DFT results

crystal, space group, case, theory, remark, defect formation energy [eV]
V2Ru3, "I4/mmm, no. 139", "Vac_Ru^× (4-fold site), supercell of 25 atoms, under vanadium-rich conditions", GGA-PBEsol, -, 1.2
Zr2Sb, "I4/mmm, no. 139", "V_Zr^× (5-fold site), supercell of 30 atoms, under zirconium-rich conditions", GGA-PBEsol, -, 2.1
NpAsS, "P4/nmm, no. 129", "S_As^×, 24-atom simulation cell, with respect to the elemental phases", DFT-LDA, doubtful: it includes the strain energy of another functional's geometry, -0.5
HfZrTi2N4, "P4/mmm, no. 123", "V_N^× (next to 4 Hf and 2 Ti), 32-atom simulation cell, with respect to the elemental phases", r²SCAN, doubtful, 3.7
InAl2As3, "Cmc21, no. 36", "V_As^× (next to 3 Al and 1 In), 36-atom simulation cell, with respect to the elemental phases", MS0, doubtful: it includes the strain energy of another functional's geometry, 4.1
Y2PdAg, "P4/mmm, no. 123", "V_Pd^×, 32-atom simulation cell, with respect to the elemental phases", GGA-PBEsol, -, 2.2
NpSbTe, "P4/nmm, no. 129", "V_Te^×, 24-atom simulation cell, with respect to the elemental phases", SevenNet-0 (machine-learned potential), -, 2.4
PtPdTe3Se, -, "V_Se^× in a sheet, 24-atom simulation cell, with respect to the elemental phases", rVV10, doubtful, 0.6
Ti2NbIn, P4/mmm, "neutral In-on-Nb antisite, 32-atom cell, from the pure elements", SCAN+rVV10, doubtful: it includes the strain energy of another functional's geometry, -0.5
Cd3ZnS2Te2, "Pmm2, no. 25", "V_Cd^× (next to 4 Te), 32-atom simulation cell, with respect to the elemental phases", r²SCAN, -, 2.4
Mg6ZnAl, "C2/m, no. 12", "V_Mg^× (next to 2 Al, 8 Mg and 2 Zn), 32-atom simulation cell, with respect to the elemental phases", SCAN, doubtful: it includes the strain energy of another functional's geometry, 0.8
AgCuFe2O4, "P-6m2, no. 187", "Cu_Fe^×, 32-atom simulation cell, with respect to the elemental phases", r2SCAN+rVV10, doubtful: it includes the strain energy of another functional's geometry, 2.3
RuCoAl2, "Pmm2, no. 25", "V_Ru^× (next to 8 Al), 24-atom simulation cell, with respect to the elemental phases", HSE, doubtful: it includes the strain energy of another functional's geometry, 1.8
Au3InSnBi, "R3, no. 146", "H_i^×, 24-atom simulation cell, with respect to the elemental phases", TM, doubtful: it includes the strain energy of another functional's geometry, 0.7
PtGaSi, "F-43m, no. 216", "Si_Ga^×, 48-atom simulation cell, with respect to the elemental phases", GGA-PBEsol, -, -0.2
SrLaTi2O6, "I-42m, no. 121", "V_Ti^×, 40-atom simulation cell, with respect to the elemental phases", GGA-PBEsol, -, 4.3